Calculated properties

Within r²SCAN-L, Sb4SeTe5 (space group Imm2) (at 4.5 GPa) is found to have a DOS near E_F (about ±0.2 eV) of 0.609 states/eV per atom.
FeB-type MnB was studied in AM05, where its net magnetic moment μ equals 0.88 Bohr magnetons per atom. As measured, it has a saturation moment per atom of 0.96 μB (0 K).
Within HSE06, AuIn2 (space group #140) is found to have a heat of formation of -0.18 eV atom⁻¹. Measurements on AuIn2 (Fm-3m) find a formation enthalpy of -18 kcal/mol, or -0.26 eV/atom (298.15 K).
AgCo4 (space group #87) was studied in LDA, where its net magnetic moment μ equals 1.28 Bohr magnetons per atom.
Ga7N5P2 (space group #160) was studied in PET-OMat-S (machine-learned potential), where its volume per atom equals 14.0 Å³/atom.
Mo5Ru3Ni2 (space group Cm) (at 7.5 GPa) was studied in r²SCAN, where its volume per atom equals 13.6 Å³/atom.
Within PET-OMat-S (machine-learned potential), Mg2CdAs2O8 (space group P-1) (remark: without LO-TO splitting) is found to have an ω_max(Γ) of 823 cm⁻¹.
Within HSE06, Li5NBr2 (space group #71) (remark: doubtful) is found to have a direction-averaged hole mass m_h (harmonic mean) of 4.859 m_0.
Within r²SCANh, MgC2 (space group P42/mnm) (+1.5% biaxial strain in the (100) plane) is found to have a theoretical E_gap of 3.73 eV.
Sc5SiS4 (space group #87) was studied in r²SCAN, where its volume per atom equals 18.4 Å³/atom.
Within LDA, MgHg3STe3 (space group #160) is found to have a volume per atom of 31.1 Å³/atom.
SiF4 (space group #15) was studied in LDA, where its CBM effective mass equals 0.60 m_0.
In2Si2O7 (space group #12) was studied in LDA, where its theoretical E_gap equals 2.88 eV.
GaLuO3 (space group #160) was studied in MACE-MPA-0 (machine-learned potential), where its lowest q = 0 optical phonon frequency ν_opt (minus sign if imaginary) equals -98.70 cm⁻¹.
Li2TeF6 (space group #162) (P-31m order with 33% unlike pairs) was studied in HSE06 (remark: doubtful: two programs disagree under PBEsol), where its mean nearest-neighbour distance equals 2.128 Å and its lattice parameter along the a axis equals 5.931 Å.
Cr3GaHfSe8 (space group #160) (spins parallel) was studied in LDA, where its volume per atom equals 20.9 Å³/atom.
Hf2Sn3Te10 (space group #12) was studied in PET-MAD-S 1.6 (machine-learned potential) (remark: doubtful: it includes the strain energy of another functional's geometry), where its heat of formation equals -0.46 eV atom⁻¹.
Ti3In2 (space group #166) was studied in PET-OMat-S (machine-learned potential) (remark: without LO-TO splitting), where its ω_max(Γ) equals 230 cm⁻¹.
Within PBEsol, CoPd4Zn (space group P4/mmm) (remark: doubtful: differences from other cells or methods may come from unequal k-meshes, smearings or other settings) is found to have a magnetocrystalline anisotropy energy E_MCA (positive favors an easy axis) of -0.061 meV/atom and a K_u of -0.711 MJ/m³.
Sn4PbCdSe6 (space group #12) was studied in r²SCAN, where its volume per atom equals 27.2 Å³/atom.
Within SCAN+rVV10, CaZnSi (space group #187) is found to have a DOS near E_F (about ±0.2 eV) of 0.357 states/eV per atom and an avg. Fermi velocity v_F of 5.368 10⁵ m/s.
Mg2CdZnTe4 (space group #25) was studied in r²SCAN, where its energy per atom referenced to the P-4m2 atomic arrangement equals -3.198 meV/atom.
La2GeBr2 (space group #164) (+2.25% shear strain between [1-100] and [11-20]) was studied in HSE06+D3 (remark: doubtful), where its CBM effective mass equals 0.33 m_0.
1T-TiTe2 (+0.5% uniaxial strain along [11-20]) was studied in HISS, where its DOS near E_F (about ±0.2 eV) equals 0.238 states/eV per atom and its avg. Fermi velocity v_F equals 4.509 10⁵ m/s.
Within OFR2, Ge3Si3C4 (space group #44) (+1.5% shear strain between [010] and [100]) is found to have a theoretical E_gap of 0.00 eV.
Within PBEsol, LiNbCl6 (space group #148) is found to have a heat of formation of -1.43 eV atom⁻¹.
ZnHg4S4Se (space group #1) was studied in Stillinger-Weber (force field), where its lowest q = 0 optical phonon frequency ν_opt (minus sign if imaginary) equals 70.67 cm⁻¹.
Au2C2N2SeS (space group #6) was studied in HSE06, where its CBM effective mass equals 1.09 m_0.
Within SCAN, SnGeTe2 (space group #123) is found to have a volume per atom of 28.9 Å³/atom.
Within HSE06+BSE, Zr3GeO8 (space group #121) (at 4.5 GPa) is found to have a lowest direct exciton binding energy of 0.558 eV, a lowest dipole-allowed exciton energy of 5.625 eV and a RI at 589 nm (incl. excitons) of 2.229.
LaV4Cu3O12 (space group C2/m) was studied in r²SCAN, where its maximum local spin moment equals 1.200 Bohr magnetons.
WNi8 (space group #139) (+2.4% uniaxial strain along [100]) was studied in r²SCAN, where its lattice parameter c equals 3.476 Å, its ρ equals 10.94 g/cm3, its mean nearest-neighbour distance equals 2.481 Å, its distance from tungsten to the closest atom in its first coordination shell equals 2.491 Å, its distance from W to its farthest first-shell neighbor equals 2.551 Å and its mean transverse normal strain equals -0.753 %.